## C10H12Br2CuN4O2 [P-1, No. 2], at 2 GPa
rVV10 results
maximum local spin moment: 0.482 Bohr magnetons

## elemental bismuth-IV, +1.5% uniaxial strain along [001]
DFT-HSE06 results
remark: doubtful
strain energy: 1.771 meV atom⁻¹